Calculated properties

- Ba2SrRu3O9 (space group No. 166): MS1 (remark: doubtful: it includes the strain energy of another functional's geometry) ΔE_mix vs. R-3m BaRuO3 and R-3m SrRuO3 3.206 meV per atom